At the LDA on r2SCAN+rVV10 geometries level, a shorted capacitor of tetragonal (P4mm) PbTiO3 (001) between Pt(001) electrodes (17 cation planes thick, ending in PbO, fcc Pt strained to fit the film, abrupt single-domain model, with Ba in place of all the outermost cations at its top interface, polarized away from the top interface) (remark: the same calculation in HSE06 missed its lab check) shows a φBn at the interface where P points from the electrode into the film of 1.21 eV, an electron injection barrier at the electrode to which the polarization points of 0.69 eV, an EF − EV at the interface that the polarisation points away from of 0.42 eV and a Schottky barrier for holes ΦBp (P toward the contact) of 0.94 eV. According to TASK on r2SCAN+rVV10 geometries, a ferroelectric o-phase (Pca21) Hf₀.₅Zr₀.₅O₂ (111) layer between two grounded Ru (0001) contacts (N = 6 cation planes, ordered solid solution, hcp Ru coherently strained to the film, abrupt single-domain slab, P measured from cubic Fm-3m fluorite, one monolayer of Pt in place of the top electrode's first plane, polarized toward the top interface) (remark: the same calculation in HSE06 missed its lab check) has a φBn at the interface where P points from the electrode into the film of 2.18 eV, an electron injection barrier at the electrode to which the polarization points of 2.49 eV, an EF − EV at the interface that the polarisation points away from of 3.14 eV and a Schottky barrier for holes ΦBp (P toward the contact) of 2.83 eV.